## CrPt2Al in No. 123, neutral vacant Pt site (Va_Pt), 32-atom supercell, referenced to the pure elements
SevenNet-l3i5 (machine-learned potential) results
formation energy E_f: 1.67 eV

## BaCoSe2O8 in R-3, neutral O vacancy (4-fold site), 36-atom cell
HSE06 results
calculated largest spacing between adjacent energy levels near the Fermi level: 4.069 eV
calculated HOMO-LUMO energy gap ΔE_HL: 4.069 eV
net spin magnetisation per cell: 9 Bohr magnetons
maximum site-projected spin moment: 2.708 Bohr magnetons